DFT results

| Crystal | Space group | Theory | Result |
|---|---|---|---|
| V2MoCr | Imm2 | DFT-r2SCAN | saturation magnetization 0.031 T; spin polarisation at the Fermi level 8 % |
| CaAg$_2$AlF$_8$ (calcium silver aluminum fluoride) | No. 10 | DFT-r2SCAN | saturation magnetization 0.069 T |
| CsKVBr$_6$ (cesium potassium vanadium bromide) | No. 8 | r²SCAN+U+rVV10 | saturation magnetization 0.041 T |
| Sc6RhAl2 | P-62m | DFT-r2SCAN | saturation magnetization 0.15 T; spin polarisation at the Fermi level 37 % |
| Ca-Pd-Ga compound Ca$_2$PdGa | No. 11 | DFT-r2SCAN | saturation magnetization 0.035 T; spin polarisation at the Fermi level -19 % |
| LaMn$_4$S$_8$ (lanthanum manganese sulfide) | No. 166 | DFT-r2SCAN | saturation magnetization 0.20 T; spin polarisation at the Fermi level 81 % |
| hexagonal La6AuTe2 | P-62m | r²SCAN+rVV10 | saturation magnetization 0.065 T; spin polarisation at the Fermi level 5 % |
| CeYAs$_2$ (cerium yttrium arsenide) | No. 166 | r²SCAN+rVV10 | saturation magnetization 0.10 T; spin polarisation at the Fermi level 85 % |
| K$_2$NiNp$_3$O$_{12}$ (potassium nickel neptunium oxide) | No. 2 | r²SCAN+U | saturation magnetization 0.11 T |
| NiS2O6F2 | P-3 | r²SCAN+U+rVV10 | saturation magnetization 0.17 T |
| Eu-In compound EuIn$_2$ | No. 194 | DFT-r2SCAN | saturation magnetization 0.97 T; spin polarisation at the Fermi level 58 % |
| Co-Ni-Rh compound Co$_2$Ni$_2$Rh | No. 12 | DFT-r2SCAN | saturation magnetization 1.28 T; spin polarisation at the Fermi level -61 % |
| MnFe$_2$CuN (manganese iron copper nitride) | No. 123 | DFT-r2SCAN | saturation magnetization 1.83 T; spin polarisation at the Fermi level -41 % |
| VMnSi$_4$ (vanadium manganese silicide) | No. 12 | DFT-r2SCAN | saturation magnetization 0.11 T; spin polarisation at the Fermi level -9 % |
| KPbCu2Br6 | P1 | r²SCAN+rVV10 | saturation magnetization 0.044 T; spin polarisation at the Fermi level -91 % |
| Ba$_3$BiRh$_2$O$_9$ (barium bismuth rhodium oxide) | No. 164 | DFT-r2SCAN | saturation magnetization 0.16 T; spin polarisation at the Fermi level -99 % |
| Ni2MnSe6 | C2/m | r²SCAN+rVV10 | saturation magnetization 0.21 T; spin polarisation at the Fermi level 55 % |
| Ni-Pt-Zn compound Ni$_4$PtZn | No. 65 | DFT-r2SCAN | saturation magnetization 0.45 T; spin polarisation at the Fermi level -64 % |
| Ba$_2$LaHfO$_6$ (barium lanthanum hafnium oxide) | No. 12 | DFT-r2SCAN | saturation magnetization 0.070 T; spin polarisation at the Fermi level -100 % |
| monoclinic Rb2UI4Cl2 | C2/m | r²SCAN+U | saturation magnetization 0.063 T |
| Fe-Pd-Cu compound Fe$_2$Pd$_3$Cu | No. 123 | DFT-r2SCAN | saturation magnetization 1.04 T; spin polarisation at the Fermi level -62 % |
| TlInPaBr$_6$ (thallium indium protactinium bromide) | No. 163 | r²SCAN+rVV10 | saturation magnetization 0.034 T |
| Tutton salt Tl$_2$Mn(SeO$_4$)$_2$·6H$_2$O | - | r²SCAN+U | saturation magnetization 0.16 T |
| C$_{16}$H$_8$MnN$_{10}$O$_4$ | No. 14 | r²SCAN+rVV10 | saturation magnetization 0.12 T |